Formula & Case & Method & Remark & Initial-state Zn 1s core-level binding energy shift relative to the Zn average in the defect-free film [eV] & Defect-induced initial-state shift in the Zn 1s binding energy of the same atom [eV] \\
\hline
In-Zn-O in the amorphous phase (In:Zn at. ratio 1:3) & Zn atom (bonded to 4 O; 3.82 Å from the defect) at an O vacancy holding one H (charge +1; as H on metal; the missing O was bonded to 1 In and 3 Zn; nearest metals Zn at 1.8 Å, In at 2.1 Å, Zn at 2.5 Å, Zn at 2.6 Å and Zn at 2.9 Å) & r²SCAN & not checked against measurements; a learned potential made the glass; without the cell's charged background, about 0.2 eV higher per unit of positive charge; with the core hole its sign may differ & 0.11 & 0.12 \\
Ga-Zn-O in the amorphous phase (Ga:Zn at. ratio 1:2) & Zn atom (bonded to 4 O; 3.96 Å from the defect) at an O vacancy holding one H (charge -1; as H on metal; the missing O was bonded to 3 Ga; nearest metals Ga at 1.5 Å, Ga at 1.9 Å, Ga at 2.0 Å, Zn at 2.5 Å and Zn at 3.4 Å) & r²SCAN & not checked against measurements; a learned potential made the glass; it may ionize in a larger cell; metals trap two of the electrons, and in HSE06 such forms are almost never as stable as charge +1; without the cell's charged background, about 0.2 eV higher per unit of positive charge; with the core hole its sign may differ & 0.06 & 0.04 \\
amorphous In-Zn oxide (In:Zn = 1:5) & Zn atom (bonded to 5 O; to 4 O without the defect; 3.71 Å from the defect) at an O vacancy holding one H (charge -1; as H on metal; the missing O was bonded to 2 In and 1 Zn; nearest metals In at 1.7 Å, Zn at 1.8 Å, In at 2.6 Å, Zn at 2.8 Å and In at 3.0 Å) & r²SCAN & not checked against measurements; a learned potential made the glass; it may ionize in a larger cell; metals trap two of the electrons, and in HSE06 such forms are almost never as stable as charge +1; without the cell's charged background, about 0.2 eV higher per unit of positive charge; with the core hole its sign may differ & -0.32 & -0.14 \\
Ga-Zn-O in the amorphous phase (Ga:Zn at. ratio 1:5) & Zn atom (neighbours O at 1.92, 1.97 and 2.01 Å; H at 1.63 Å; nearest metal Zn at 2.93 Å; 1.63 Å from the defect) at an O vacancy holding one H (charge -1; as H on metal; the missing O was bonded to 4 Zn; nearest metals Zn at 1.9 Å, Zn at 2.0 Å, Zn at 2.1 Å, Zn at 2.2 Å and Zn at 3.4 Å) & r²SCAN & not checked against measurements; a learned potential made the glass; it may ionize in a larger cell; metals trap two of the electrons, and in HSE06 such forms are almost never as stable as charge +1; without the cell's charged background, about 0.2 eV higher per unit of positive charge; with the core hole its sign may differ & 0.12 & 0.42 \\